Computed values

Zn₂Si₃₃C₃₅ [R3, no. 146], far pair by DFT-PBEsol (remark: doubtful: the moment doesn't fit the electron count, so bands are partly filled on this k-mesh) => net spin moment of the cell 0.657 μB, largest spin moment on one atom 0.095 μB
Mg₂ZnWO₆ [R3, no. 146], Au substitutional on Mg (site 2 of 2), 1 in 8 by DFT (LDA) => net spin moment of the cell 1 μB, largest spin moment on one atom 0.450 μB
tetragonal silicon disulfide, Pd substitutional on Si, 1 in 8 by DFT (LDA) => net spin moment of the cell 1.998 μB, largest spin moment on one atom 0.527 μB
Ag₂HgGeS₂Se₂ [C2, no. 5], Al substitutional on Hg, 1 in 4 by DFT-PBEsol (remark: doubtful) => net spin moment of the cell 0.221 μB, largest spin moment on one atom 0.017 μB
CaV2O5 [P21/m], Bi substituting for Ca, 1 in 4 by DFT-HSE06 (remark: doubtful) => net spin moment of the cell 0.000 μB, largest spin moment on one atom 1.242 μB
Hg₂Zn₄S₅Se [P3m1, no. 156], neutral Hg-site vacancy (site 2 of 2), 36-atom cell by DFT-r2SCAN (remark: doubtful: the moment doesn't fit the electron count, so bands are partly filled on this k-mesh) => net spin moment of the cell 0.781 μB, largest spin moment on one atom 0.126 μB
InGa₃Al₄N₈ [P1, no. 1], neutral native In interstitial, 32-atom cell by DFT-PBEsol (remark: doubtful) => net spin moment of the cell 0.079 μB, largest spin moment on one atom 0.007 μB
InGaAlAs3 [C2], neutral Ga-on-As antisite (next to 2 Al, 1 Ga and 1 In), 36-atom cell by PBEsol+D3(BJ) (remark: doubtful: the moment doesn't fit the electron count, so bands are partly filled on this k-mesh) => net spin moment of the cell 0.667 μB, largest spin moment on one atom 0.070 μB
rhombohedral Ba₂BiTaO₆, Ir substitutional on Ta, 1 in 4 by r²SCAN+rVV10 => net spin moment of the cell 2 μB, largest spin moment on one atom 1.018 μB
indium(III) telluride [Cm, no. 8], As substitutional on Te (3-fold site), 1 in 21 by DFT-PBEsol (remark: doubtful) => net spin moment of the cell 0.370 μB, largest spin moment on one atom 0.033 μB
In₅Al₂N₂P₅ [Imm2, no. 44], neutral Al-site vacancy (next to 4 P), 28-atom cell by DFT-r2SCAN (remark: doubtful: the moment doesn't fit the electron count, so bands are partly filled on this k-mesh) => net spin moment of the cell 0.501 μB, largest spin moment on one atom 0.061 μB
MgZrTiO₅ [Cmc2₁, no. 36], Sb substitutional on Ti, 1 in 6 by BEEF-vdW => net spin moment of the cell 0.999 μB, largest spin moment on one atom 0.233 μB
CaPbTi₂O₆ [P4mm, no. 99], neutral Ca-on-Ti antisite (site 2 of 2), 40-atom cell by DFT-PBEsol (remark: doubtful) => net spin moment of the cell 0.384 μB, largest spin moment on one atom 0.050 μB
chalcopyrite-type zinc tin phosphide, Zr substitutional on Zn, 1 in 10 by BEEF-vdW => net spin moment of the cell 1.926 μB, largest spin moment on one atom 0.745 μB
Zr3GeO8 [I-42m], Na substituting for Zr (8-fold site), 1 in 6 by DFT-r2SCAN => net spin moment of the cell 3 μB, largest spin moment on one atom 0.596 μB
FeCuO₃ [R3̄, no. 148], neutral native Fe interstitial, 40-atom cell by r²SCAN+rVV10 (remark: not the ground state) => net spin moment of the cell 26 μB, largest spin moment on one atom 3.798 μB